compound & case & method & remark & proportion of carriers residing in layer 1 from the bottom for a total sheet electron density of 0.3×10¹³ cm⁻² & proportion of carriers residing in layer 2 from the bottom for a total sheet electron density of 0.3×10¹³ cm⁻² & proportion of carriers residing in layer 3 from the bottom for a total sheet electron density of 0.3×10¹³ cm⁻² & proportion of carriers residing in layer 4 from the bottom for a total sheet electron density of 0.3×10¹³ cm⁻² & proportion of carriers residing in layer 1 from the bottom for a total sheet electron density of 1×10¹³ cm⁻² & proportion of carriers residing in layer 2 from the bottom for a total sheet electron density of 1×10¹³ cm⁻² \\
\hline
a 4-layer stack of H-MoTe2 in AbA BcB CaC AbA stacking & sites lettered from the bottom, anions in capitals, doped by two symmetric gates, carriers at 300 K, atoms held fixed & DFT-LDA & not checked against measurements & 0.34 & 0.40 & 0.20 & 0.05 & 0.34 & 0.39 \\
4L WS$_2$ (AbA/BcB/AbA/BcB) & stacking listed bottom to top, anions in uppercase, symmetric dual-gate doping, electronic temperature 300 K, fixed atomic positions & rev-vdW-DF2 with spin-orbit coupling & not checked against measurements & 0.18 & 0.28 & 0.40 & 0.14 & 0.21 & 0.26 \\